Calculated properties

Ba2SrS3 (P-3m1), La_Ba center, 1 in 18 by DFT-PBEsol (remark: doubtful) => substitution energy E_sub -0.05 eV
K3NbO8 (I-42m), Ba_K center (8-fold site), 1 in 12 by DFT (r2SCAN) => substitution energy E_sub -0.55 eV